[LAK on r2SCAN geometries] reduced-density amorphous InGaZnO4 (ρ = 5.53 g cm⁻³), O atom (bonded to 1 In, 1 Ga and 1 Zn; 2.89 Å from the defect) at interstitial H (charge -1; as H on metal; nearest metals Zn at 1.7 Å, In at 1.9 Å, Ga at 3.1 Å, Ga at 3.4 Å and Zn at 3.4 Å) (remark: such values missed their lab check; a learned potential made the glass; usually not the lowest form at this charge): C_Q (e²qQ/h) of ¹⁷O = 4.65 MHz